NiAl intermetallic [Pm-3m, No. 221], unsupported (110) film with a thickness of 2.23 nm, made, 11-atomic-layer film with current flowing along [1-10] at 300 K by PBEsol on rescaled r²SCAN geometries (remark: not checked against measurements) => ballistic Landauer conductance per width 26.3 G₀/nm, ballistic conductance per unit cross-sectional area 0.914 ×10¹⁵ S/m², bulk-normalized ballistic conductance per area 0.886, σ/σ_bulk in the constant relaxation time approximation with τ = τ_bulk 0.786